Calculations on O₂ on a one-atom-thick Re overlayer on Os(0001) (strained by -4%, O adatoms at 3/4 ML) with PET-MAD (a learned potential) yield an O₂ dissociation barrier of 0.00 eV and a dissociative ΔE_ads of O₂ of -6.82 eV.
Calculations on carbon diffusion via Si⁰-Si³⁺-O in Si(110)/SiO₂ interface model H (entry 38, d(Si-Si) = 2.33 Å, ∠Si-O-Si = 137°) with PET-MAD (a learned potential) yield a reaction energy of the hop of 4.46 eV and an activation barrier Ea for the diffusion jump of 4.49 eV.
With PET-MAD (a learned potential), we obtain for O* on +2%-strained Ag_ML/Au/Ag(111) an Ead of O at 1/4 ML coverage of -1.51 eV, an oxygen adsorption energy for the coverage step from 1/4 to 1/2 ML of -0.345 eV, a differential adsorption energy of oxygen on going from 1/2 to 1 monolayer of 0.949 eV and a surface-normal vibrational wavenumber of O at 1/4 ML of 351 cm⁻¹.
Calculations on O hopping along CH2(for O)-Si⁴⁺-SiH2(for O) at a Si(001)/SiO2 interface, model B (around 30: Si-O-Si 153° and 157°) at -1.5% strain with HSE06 yield a reaction energy of the hop of -1.87 eV and an activation barrier Ea for the diffusion jump of 3.59 eV.
Calculations on a Σ17(410) grain boundary in tungsten containing an interstitial boron impurity at site 1 with r2SCAN (our DFT code, on a learned potential's structure, lead ang: 30, transmission mesh ang: 130) yield a specific resistance of 1.056 fΩ m².
With r2SCAN (our DFT code, unrelaxed), we obtain for the As_Si defect coordinated to 2 Ge and 2 Si at site 1 in plane 1 of Si₀.₅Ge₀.₅/a-Ti₀.₅₀(Si,Ge)0.50 junction sample 12 a segregation energy E_seg from the bulk of -0.945 eV and a ΔSBH for electrons of -0.469 eV.
Calculations on oxygen on a monolayer of Pt on Ag on Au(111) with the mean of r2SCAN and BEEF-vdW yield an Ead of O at 1/4 ML coverage of -1.55 eV, an oxygen adsorption energy for the coverage step from 1/4 to 1/2 ML of -0.87 eV, a differential adsorption energy of oxygen on going from 1/2 to 1 monolayer of 0.57 eV, an adsorption-induced work-function shift ΔΦ at θ = 1/4 ML of -0.16 eV, a surface-normal vibrational wavenumber of O at 1/4 ML of 363 cm⁻¹ and an energy to exchange the top two layers with adsorbed oxygen of 0.42 eV atom⁻¹.
With r2SCAN (our DFT code, four layers), we obtain for oxygen on the (111) face of platinum an Ead of O at 1/4 ML coverage of -1.22 eV, an oxygen adsorption energy for the coverage step from 1/4 to 1/2 ML of -0.682 eV, a differential adsorption energy of oxygen on going from 1/2 to 1 monolayer of 0.524 eV, an adsorption-induced work-function shift ΔΦ at θ = 1/4 ML of 0.088 eV and a surface-normal vibrational wavenumber of O at 1/4 ML of 471 cm⁻¹.
With PET-MAD (a learned potential), we obtain for the -3%-strained Re/Os/W(110) surface (one Re layer) with adsorbed oxygen an Ead of O at 1/4 ML coverage of -4.97 eV, an oxygen adsorption energy for the coverage step from 1/4 to 1/2 ML of -4.12 eV, a differential adsorption energy of oxygen on going from 1/2 to 1 monolayer of -3.38 eV and a surface-normal vibrational wavenumber of O at 1/4 ML of 486 cm⁻¹.
With PET-MAD (a learned potential), we obtain for the carbon jump from O-site NH via Si⁴⁺ to O, around site 21 (Si-O-Si bond angles 141° and 117°) in model A of the Si(110)/SiO₂ interface strained by -2.0% an E_form vs. the atom in crystalline Si of 2.85 eV and a reaction energy of the hop of 2.00 eV.
Calculations on the CHCl + H₃Si–SiH₃ insertion reaction with CCSD(T) at the basis limit yield an energy of the insertion transition state relative to the free reactants of 4.06 kJ/mol, a reaction energy ΔE of -383.92 kJ/mol and a triplet energy of the inserting species relative to its singlet of 30.59 kJ/mol.
With PET-MAD (a learned potential), we obtain for a Σ11(332) grain boundary in Mo with O in hole 1 a segregation energy per point defect of -2.43 eV and an excess free volume of 0.384 Å.
Calculations on the O-covered V–Mo–V(110) surface under a strain of +2% with the mean of r2SCAN and BEEF-vdW yield an Ead of O at 1/4 ML coverage of -5.31 eV, an oxygen adsorption energy for the coverage step from 1/4 to 1/2 ML of -4.71 eV, a differential adsorption energy of oxygen on going from 1/2 to 1 monolayer of -3.76 eV, an adsorption-induced work-function shift ΔΦ at θ = 1/4 ML of -0.01 eV, a surface-normal vibrational wavenumber of O at 1/4 ML of 499 cm⁻¹ and an energy to exchange the top two layers with adsorbed oxygen of 0.55 eV atom⁻¹.
With r2SCAN (VASP, relaxed), we obtain for Li hopping along O-Si⁴⁺-O at a Si(001)/SiO2 interface, model B (around 30: Si-O-Si 153° and 157°) with charge +1 a reaction energy of the hop of -0.128 eV and an activation barrier Ea for the diffusion jump of 0.296 eV.
With r2SCAN, we obtain for B substituting for Si in plane 4 (site 8, 4 Si neighbors) at the a-Ti₀.₅₀Si₀.₅₀/Si interface, wide sample 7 a change in volume relative to the undoped structure of -12.4 Å3, a post-dopant-removal residual energy of 0.0012 eV and a residual volume change after dopant removal (absolute value) of 0.32 Å3.
With r2SCAN (VASP, relaxed), we obtain for Al replacing Si in the amorphous layer at the Pt₀.₅₀Si₀.₅₀/Si interface (site 10, 5-fold Pt coordination, sample 3) a segregation energy E_seg from the bulk of -1.83 eV, a ΔSBH for electrons of 0.0198 eV and a change in volume relative to the undoped structure of -0.174 Å3.